{"formula": "WTi₃C₄", "sg": "R-3m", "case": "(11-20) face, 6.1 Å thick film", "xc": "PBE", "surface energy σ [J/m2]": 3.2}
{"formula": "Si₂CGe", "sg": "P3m1", "case": "(11-20) face, 7.0 Å thick film", "xc": "LDA", "remark": "doubtful: it includes the strain energy of another functional's geometry", "surface energy σ [J/m2]": 0.7}
{"formula": "B20 NiSi", "sg": "P213", "case": "(001) surface, 6.7 Å film", "xc": "LDA", "remark": "doubtful: it includes the strain energy of another functional's geometry", "surface energy σ [J/m2]": 1.4}
{"formula": "Mg₂Zn", "sg": "C2/c", "case": "(001) face, 5.0 Å thick film", "xc": "LDA", "remark": "doubtful: it includes the strain energy of another functional's geometry", "surface energy σ [J/m2]": 0.7}